Simulation summary

Compound & Space group & System & Functional & Result \\
\hline
BN & F-43m & Al on B's site & HSE & nearest-neighbor Al-N distance (charge state 0) 1.75 Å; Al displacement from the ideal lattice site, charge state 0 0.00 Å \\
Ga1 N1 & - & aluminum interstitial & r²SCAN & nearest-neighbor Al-N distance (charge state +3) 1.90 Å; nearest-neighbor Al-N distance (charge state +1) 1.90 Å \\
α-Si$_{3}$N$_{4}$ & P31c, no. 159 & aluminum substitutional on silicon, 6c Wyckoff site, 4 N neighbors, mean distance 1.73 Å & DD-RSH-CAM & nearest-neighbor Al-N distance (charge state +1) 1.79 Å; Al displacement from the ideal lattice site, charge state +1 0.07 Å; nearest-neighbor Al-N distance (charge state 0) 1.79 Å; Al displacement from the ideal lattice site, charge state 0 0.08 Å; nearest-neighbor Al-N distance (charge state -1) 1.81 Å; Al displacement from the ideal lattice site, charge state -1 0.02 Å \\